DFT results

LDA run on Ga₂Zr₃ in P4/mbm, No. 127, (100) face, 3.6 Å film finished: N(E) within ~0.2 eV of E_F = 1.561 states/eV per atom
LDA run on aluminum antimonide in I4̄m2, No. 119, (100) face, 8.2 Å film finished: N(E) within ~0.2 eV of E_F = 0.479 states/eV per atom
vdW-DF run on PdSi₂Ti in Pmn2₁, No. 31, (100) face, 5.9 Å film finished: N(E) within ~0.2 eV of E_F = 0.683 states/eV per atom
r2SCAN+SOC run on ZrTiSi2 in Pmn21 finished: N(E) within ~0.2 eV of E_F = 0.256 states/eV per atom
r2SCAN run on ThRhAl in P-62m, (10-10) surface, 12.3 Å film finished: N(E) within ~0.2 eV of E_F = 0.633 states/eV per atom
PBEsol run on ScZrGa2Ge2 in Amm2, (010) surface, 7.7 Å film finished: N(E) within ~0.2 eV of E_F = 0.517 states/eV per atom
PBE+D3(BJ) run on HfSe₄Ta in P2/m, No. 10 finished: N(E) within ~0.2 eV of E_F = 0.347 states/eV per atom
vdW-DF-C09 run on ZnSiAsBi in R3m finished: N(E) within ~0.2 eV of E_F = 0.038 states/eV per atom